{"formula": "low-density a-InGaZnO4 (ρ = 4.75 g/cm³)", "case": "O atom (bonded to 3 In and 1 Zn; 3.38 Å from the defect) at an O vacancy holding one H (charge +1; as H on metal; the missing O was bonded to 1 In, 1 Ga and 1 Zn; nearest metals Zn at 1.8 Å, Ga at 2.2 Å, In at 2.2 Å, Ga at 3.2 Å and Zn at 3.7 Å)", "xc": "r²SCAN", "remark": "such values missed their lab check; a learned potential made the glass", "¹⁷O quadrupole coupling C_Q (eQV_zz/h) [MHz]": 2.32, "electric-field-gradient (EFG) asymmetry η": 0.67}